Computed values

GGA-PBE gives Mn3Fe (P-3m1) a ΔE_f of 0.1 eV atom⁻¹. r²SCAN gives As4CaOs4Sr (P4/mmm) (ISPIN = 1) a ΔE_f of -0.4 eV atom⁻¹. r²SCAN predicts that LuNbO6Sr2 (I4mm) has a ΔE_f of -3.4 eV atom⁻¹. HSE06+D3 gives Hf2S (P6_3/mmc) (ISPIN = 1) a computed energy band gap of 0.0 eV. GGA-PBE gives La3O12V4 (Pmmm) (ISPIN = 1) an average volume per atom of 12 Å³ per atom. r2SCAN+rVV10 gives MnSbS2Cl (Pnma) an average volume per atom of 23 Å³ per atom. r2SCAN+rVV10 predicts that AlMn2Ni (I-4m2) has a largest atomic magnetic moment of 3.48 μ_B, a magnetic polarization J of 0.21 T, a modulus of the electron spin polarization P(E_F) of 23 % and an E(lowest non-FM order) − E(FM) of -187.7 meV per magnetic atom. HSE predicts that BCl3 (P6_3/m) has a computed direct gap E_g^dir of 6.35 eV.